Computed values

In experiments on bulk AgIn2 (C16, I4/mcm), the band gap is 0 eV (a metal, no gap). According to DFT-PBE, the (101) surface of phi-AgIn2 (space group I4/mcm) (4.5 Å film) has a theoretical bandgap energy of 0.0 eV.